First-principles data

compound	symmetry	system	method	remark	result
α-cristobalite SiO2(101) slab bearing 4.9 single silanols (≡Si-OH) per square nanometer of surface	-	band of the rock of CH3 bonded to Si (mixed with the antisymmetric Si-C stretch of CH3 bonded to Si; the 2nd highest in wavenumber of 3 such; 2 modes per cell) at the reacting site before the step O-SiMe3* + WF6 → O-WF5* + SiMe3F (earlier: SiMe3(NMe2) binds at O-H and loses NMe2 as HNMe2), 1.6 nm² surface cell	rev-vdW-DF2	such values missed their lab check in r2SCAN+rVV10	intensity-weighted mean harmonic frequency 748 1/cm
p(2×2)-O on Ru(0001) at a quarter monolayer in hcp hollows	-	band of the symmetric Ru-O stretch of O bonded to Mo and two Ru (one mode per cell) at the reacting site after the step MoO2Cl2 → MoO2Cl* + Cl*, 1.0 nm² surface cell	r2SCAN+rVV10	such values missed their lab check in r2SCAN+rVV10; the product may have lower forms	ν̃_harm 435 1/cm
α-Al2O3(0001) (hydroxylated, bridging OH: 15.3 nm⁻²)	-	band of the bend of OH bonded to two Al (mixed with the bend of OH bonded to two Al and Mo; the highest in wavenumber of 7 such; one mode per cell) at the reacting site before the step O-H* + (O)2MoF4* → (O)3MoF3* + HF (earlier: MoF6 binds at O-H and loses F as HF, then the grafted group loses F as HF to another O-H), 1.4 nm² surface cell	rev-vdW-DF2	such values missed their lab check in r2SCAN+rVV10	ν̃_harm 1052 1/cm
OH-functionalized 4H-SiC(0001) with one group per top-layer Si atom	-	band of the antisymmetric deformation of CH3 bonded to N (mixed with the umbrella of CH3 bonded to N; 12 modes per cell) at the reacting site after the step O-H* + Hf(NMe2)4 → O-Hf(NMe2)3* + HNMe2, 1.0 nm² surface cell	rev-vdW-DF2	an idealized termination; the product may have lower forms	intensity-weighted mean harmonic frequency 1449 1/cm
β-Si3N4(0001) with 6.0 NH2 and 6.0 NH per nm²	-	band of the twist of NH2 bonded to Hf and N (mixed with the rock of NH2 bonded to Hf and N; bend of NH bonded to Hf and N; one mode per cell) at the reacting site after the step N-HfCl3* + N2H4 → N-HfCl2(NHNH2)* + HCl (earlier: HfCl4 binds at N-H and loses Cl as HCl), 1.5 nm² cell	rev-vdW-DF2	such values missed their lab check in r2SCAN+rVV10; the product may have lower forms	ν̃_harm 1126 1/cm
otherwise H-passivated (110) surface of Ge	-	band of the bend of GeH bonded to three Ge (2 modes per cell) beside the reacting site before the step SiH3CH3(g) → SiH2CH3* + H* (at two bonded surface atoms (bare Ge and bare Ge)), 1.4 nm² surface cell	DFT (PBEsol)	-	intensity-weighted mean harmonic frequency 546 1/cm
cubic yttrium oxide	Ia-3, No. 206	Si dopant on an Y site (SiY), charge +2, C1 but nearly C2 symmetry, local vibrational mode: the 3rd highest of 4	PBEsol at r2SCAN's lattice	its lab check passed, but had no case like this	ν_harm 729 1/cm
wurtzite gallium nitride	-	Be–Al complex (BeGa–AlGa), charge 0, Cs symmetry, local vibrational mode: the 2nd highest of 8	DFT (r2SCAN)	may lie within the host's longitudinal optical band	ν_harm 751 1/cm
monoclinic hafnium oxide	P2_1/c, No. 14	S–Ba complex (SO–BaHf), charge +4, at a 3-fold site of O, C1 symmetry, local vibrational mode: the highest of 3, mainly a stretch of O-S	HSE06 at r2SCAN's lattice	its lab check passed, but had no case like this	ν_harm 985 1/cm
baddeleyite (zirconia)	-	O–O complex (O_i–O_i), charge -2, C1 symmetry, local vibrational mode: the only one, mainly a stretch of O-O	HSE06 at r2SCAN's lattice	its lab check passed, but had no case like this	ν_harm 1034 1/cm